Computed values

optB88-vdW//rev-vdW-DF2 predicts that the bond scission of adsorbed SiBr₄ that gives SiBr₃* and Br* on molybdenum (111) (remark: the same calculation in rev-vdW-DF2 missed its lab check; it probably has a faster way to split; no saddle, as the path falls straight to the products; a reactant or product has no intact minimum; further bonds break past the saddle) has an energy of the proposed path's top relative to the gas-phase reactant of -3.94 eV. r2SCAN+rVV10//rev-vdW-DF2 gives the dissociation step *Al(CH₃)Cl₂ → *AlCl₂ + *CH₃ on the (0001) facet of Ru (remark: the same calculation in rev-vdW-DF2 missed its lab check; no saddle, as the path falls straight to the products) an energy of the proposed path's top relative to the gas-phase reactant of -2.63 eV. rev-vdW-DF2 gives the splitting of surface-bound HCl into adsorbed chlorine and hydrogen atoms on Rh(211) (remark: this method missed its lab check; no saddle, as the path falls straight to the products; a reactant or product has no intact minimum) an energy of the proposed path's top relative to the gas-phase reactant of -0.46 eV. r2SCAN+rVV10//rev-vdW-DF2 predicts that the reaction AlH3(N(CH3)3)* → AlH2(N(CH3)3)* + H* on Ir(111) precovered with 11.6 Al per nm² (1.03 nm² cell) (remark: the same calculation in rev-vdW-DF2 missed its lab check on clean surfaces' barriers; the surface itself rearranges; the search may have missed a lower arrangement of the layer; no saddle, as the path falls straight to the products) has an energy of the proposed path's top relative to the gas-phase reactant of -1.67 eV.